r2SCAN run on pyrite-type zinc dioxide finished: band gap's slope at 300 K = -0.90 meV/K, band gap's zero point shift = -933 meV, band gap's shift at 300 K = -1053 meV, band gap's change from 0 to 300 K = -120 meV, mean electronic permittivity = 3.80
r2SCAN run on Rb2CaH4 [I4/mmm] finished: band gap's slope at 300 K (by vibrations at a fixed lattice) = -0.62 meV/K, band gap's zero point shift (by vibrations at a fixed lattice) = -690 meV, band gap's shift at 300 K (by vibrations at a fixed lattice) = -794 meV
r2SCAN run on alpha-stannous selenide finished: band gap's slope at 300 K (by vibrations at a fixed lattice) = -0.34 meV/K, band gap's zero point shift (by vibrations at a fixed lattice) = -42 meV, band gap's shift at 300 K (by vibrations at a fixed lattice) = -123 meV
r2SCAN run on Ba5Nb4O15 [P-3m1] finished: band gap's slope at 300 K (by vibrations at a fixed lattice) = -0.48 meV/K, band gap's zero point shift (by vibrations at a fixed lattice) = -522 meV, band gap's shift at 300 K (by vibrations at a fixed lattice) = -589 meV
r2SCAN run on orthorhombic ordered Ga₀.₂Al₀.₈Sb [#44] finished: band gap's slope at 300 K = -0.35 meV/K, band gap's zero point shift = -51 meV, band gap's shift at 300 K = -125 meV, band gap's change from 0 to 300 K = -74 meV, mean electronic permittivity = 10.90
r2SCAN run on cubic ordered In₀.₂₅Al₀.₇₅P [#215] finished: band gap's slope at 300 K (by vibrations at a fixed lattice) = -0.36 meV/K, band gap's zero point shift (by vibrations at a fixed lattice) = -93 meV, band gap's shift at 300 K (by vibrations at a fixed lattice) = -162 meV
r2SCAN run on orthorhombic Ca₂TiO₄ [#62] finished: band gap's slope at 300 K (by vibrations at a fixed lattice) = -0.67 meV/K, band gap's zero point shift (by vibrations at a fixed lattice) = -545 meV, band gap's shift at 300 K (by vibrations at a fixed lattice) = -647 meV
r2SCAN run on triclinic ordered Hf₀.₂₅Zr₀.₇₅O₂ [#1] finished: band gap's slope at 300 K (by thermal expansion) = -0.04 meV/K, band gap's zero point shift (by thermal expansion) = -16 meV, band gap's shift at 300 K (by thermal expansion) = -23 meV
r2SCAN run on rhombohedral Al₂CO (aluminium monoxycarbide) [#166] finished: band gap's slope at 300 K (by thermal expansion) = -0.05 meV/K, band gap's zero point shift (by thermal expansion) = -39 meV, band gap's shift at 300 K (by thermal expansion) = -45 meV
r2SCAN run on GaSb (gallium(III) antimonide) finished: band gap's slope at 300 K = -0.33 meV/K, band gap's zero point shift = -45 meV, band gap's shift at 300 K = -114 meV, band gap's change from 0 to 300 K = -69 meV, mean electronic permittivity = 15.20 [measured: electronic permittivity 14.44 (300 K, reflectance and oscillator fit)]
r2SCAN run on β-Zr₂N₂S finished: band gap's slope at 300 K (by thermal expansion) = -0.01 meV/K, band gap's zero point shift (by thermal expansion) = -2 meV, band gap's shift at 300 K (by thermal expansion) = -3 meV
r2SCAN run on tetragonal MgSnSb₂ [#122] finished: band gap's slope at 300 K (by vibrations at a fixed lattice) = -0.36 meV/K, band gap's zero point shift (by vibrations at a fixed lattice) = -27 meV, band gap's shift at 300 K (by vibrations at a fixed lattice) = -115 meV
r2SCAN run on monoclinic ZnSnSbP [#9] finished: band gap's slope at 300 K (by thermal expansion) = -0.07 meV/K, band gap's zero point shift (by thermal expansion) = -20 meV, band gap's shift at 300 K (by thermal expansion) = -31 meV
r2SCAN run on half-Heusler ScNiSb [F-43m] finished: band gap's slope at 300 K = -0.18 meV/K, band gap's zero point shift = -33 meV, band gap's shift at 300 K = -68 meV, band gap's change from 0 to 300 K = -35 meV, mean electronic permittivity = 16.60
r2SCAN run on rhombohedral ordered Ga₀.₅Al₀.₅P [#160] finished: band gap's slope at 300 K = -0.33 meV/K, band gap's zero point shift = -76 meV, band gap's shift at 300 K = -142 meV, band gap's change from 0 to 300 K = -66 meV, mean electronic permittivity = 8.30
r2SCAN run on cubic SiN₂ [#205] finished: band gap's slope at 300 K = -0.42 meV/K, band gap's zero point shift = -739 meV, band gap's shift at 300 K = -779 meV, band gap's change from 0 to 300 K = -40 meV, mean electronic permittivity = 5.20
r2SCAN run on tetragonal YBi(PO₄)₂ [#119] finished: band gap's slope at 300 K = -1.04 meV/K, band gap's zero point shift = -590 meV, band gap's shift at 300 K = -768 meV, band gap's change from 0 to 300 K = -178 meV, mean electronic permittivity = 3.50
r2SCAN run on RhAsS [Pca21] finished: band gap's slope at 300 K (by vibrations at a fixed lattice) = -0.31 meV/K, band gap's zero point shift (by vibrations at a fixed lattice) = -64 meV, band gap's shift at 300 K (by vibrations at a fixed lattice) = -121 meV
r2SCAN run on LiNbO2 [P63/mmc] finished: band gap's slope at 300 K = -0.49 meV/K, band gap's zero point shift = -266 meV, band gap's shift at 300 K = -342 meV, band gap's change from 0 to 300 K = -76 meV, mean electronic permittivity = 8.30
r2SCAN run on bulk Janus 3R-molybdenum sulfoselenide finished: band gap's slope at 300 K (by vibrations at a fixed lattice) = -0.18 meV/K, band gap's zero point shift (by vibrations at a fixed lattice) = -36 meV, band gap's shift at 300 K (by vibrations at a fixed lattice) = -70 meV
r2SCAN run on cubic Pb₇SnTe₈ [#225] finished: band gap's slope at 300 K (by thermal expansion) = 0.15 meV/K, band gap's zero point shift (by thermal expansion) = 9 meV, band gap's shift at 300 K (by thermal expansion) = 47 meV
r2SCAN run on rhombohedral ordered Ga₀.₅Al₁.₅O₃ [#148] finished: band gap's slope at 300 K = -0.81 meV/K, band gap's zero point shift = -802 meV, band gap's shift at 300 K = -908 meV, band gap's change from 0 to 300 K = -106 meV, mean electronic permittivity = 3.30
r2SCAN run on trigonal AlAsO₄ (aluminum orthoarsenate) [#152] finished: band gap's slope at 300 K (by vibrations at a fixed lattice) = -1.14 meV/K, band gap's zero point shift (by vibrations at a fixed lattice) = -696 meV, band gap's shift at 300 K (by vibrations at a fixed lattice) = -908 meV
r2SCAN run on monoclinic Sn₂OF₅ [#12] finished: band gap's slope at 300 K = -1.82 meV/K, band gap's zero point shift = -659 meV, band gap's shift at 300 K = -1010 meV, band gap's change from 0 to 300 K = -351 meV, mean electronic permittivity = 2.90
r2SCAN run on half-Heusler YNiBi finished: band gap's slope at 300 K (by thermal expansion) = -0.01 meV/K, band gap's zero point shift (by thermal expansion) = -1 meV, band gap's shift at 300 K (by thermal expansion) = -4 meV
r2SCAN run on ferroelectric lithium metatantalate finished: band gap's slope at 300 K (by vibrations at a fixed lattice) = -0.80 meV/K, band gap's zero point shift (by vibrations at a fixed lattice) = -592 meV, band gap's shift at 300 K (by vibrations at a fixed lattice) = -729 meV
r2SCAN run on ε-indium(II) selenide finished: band gap's slope at 300 K (by vibrations at a fixed lattice) = -0.33 meV/K, band gap's zero point shift (by vibrations at a fixed lattice) = -45 meV, band gap's shift at 300 K (by vibrations at a fixed lattice) = -123 meV
r2SCAN run on 2H-MoS2 [P63/mmc] finished: band gap's slope at 300 K (by vibrations at a fixed lattice) = -0.18 meV/K, band gap's zero point shift (by vibrations at a fixed lattice) = -37 meV, band gap's shift at 300 K (by vibrations at a fixed lattice) = -70 meV
r2SCAN run on monoclinic Sr₃Al₂As₄ [#15] finished: band gap's slope at 300 K = -0.21 meV/K, band gap's zero point shift = -68 meV, band gap's shift at 300 K = -104 meV, band gap's change from 0 to 300 K = -36 meV, mean electronic permittivity = 8.00
r2SCAN run on andalusite (Al₂SiO₅) finished: band gap's slope at 300 K (by thermal expansion) = -0.06 meV/K, band gap's zero point shift (by thermal expansion) = -38 meV, band gap's shift at 300 K (by thermal expansion) = -45 meV
r2SCAN run on tetragonal ordered Ge₀.₂₅Si₀.₇₅ [#115] finished: band gap's slope at 300 K = -0.19 meV/K, band gap's zero point shift = -42 meV, band gap's shift at 300 K = -77 meV, band gap's change from 0 to 300 K = -35 meV, mean electronic permittivity = 12.30
r2SCAN run on tetragonal Cs₂PdI₂Cl₄ [#139] finished: band gap's slope at 300 K (by thermal expansion) = 0.33 meV/K, band gap's zero point shift (by thermal expansion) = 18 meV, band gap's shift at 300 K (by thermal expansion) = 112 meV